Simulation summary

alpha-Al2O3, C–N defect pair (CO–NO), charge +1, spin 1, about C1 symmetry, nucleus: O with 4 Al at 1.84 to 2.00 Å, 2.74 Å from the atom with the most spin; PBEsol on HSE06 geometries (remark: the ground state is unsure); isotropic ¹⁷O hyperfine coupling a: -8.46 MHz; axial ¹⁷O hyperfine coupling b (A∥ = a + 2b): -3.29 MHz; quadrupole coupling eQVzz/h of ¹⁷O: 2.17 MHz; net spin on the atom (in its Voronoi cell): 0.040 electrons